We ran r²SCAN with HSE06 band edges on the Ni2Si/Si (111) interface, with Zn segregation (remark: this method failed its lab check) and found that its n-type Schottky barrier is 0.66 eV and its p-type Schottky barrier is 0.46 eV.